Simulation summary

- gas-phase ligand-exchange TS for NbHCl₄ + SiH₄ → NbH₂Cl₃ + SiH₃Cl, singlet reaction channel: ωB97X-D3(BJ) Nb-Cl distance (breaking bond) 2.52 Å, Nb-Cl Mayer bond order (breaking bond) 0.60, Si-H distance (breaking bond) 1.76 Å, Si-H Mayer bond order (breaking bond) 0.33, Nb-H distance (forming bond) 1.79 Å, Nb-H Mayer bond order (forming bond) 0.58